DFT results

According to r²SCAN, ordered Hg<sub>0.6</sub>Zn<sub>0.4</sub>S in Imm2 has a ΔH<sub>f</sub> of -0.52 eV/atom. At the PBEsol+D3(BJ) level, Ba<sub>2</sub>GaSi in Amm2 (remark: doubtful: it includes the strain energy of another functional's geometry) shows a ΔH<sub>f</sub> of -0.44 eV/atom. According to N12, Mg4STe3 in R3m (remark: doubtful: it includes the strain energy of another functional's geometry) has a ΔH<sub>f</sub> of -0.74 eV/atom. At the LDA level, Ba<sub>4</sub>SiP in P4/mmm shows a ΔH<sub>f</sub> of -0.63 eV/atom.